trigonal Sb2Te(0001) on top of trigonal SrMg2As2(0001)
functional: r²SCAN+rVV10
minimum atom–atom distance between film and substrate: 2.93 Å
interface dipole barrier: 0.471 eV